We ran DFT (r2SCAN) on Sc4Rh2PtAu (R-3m) and found that its ε2^inter(3 eV) is 6.2 and its ε2^inter(5 eV) is 11.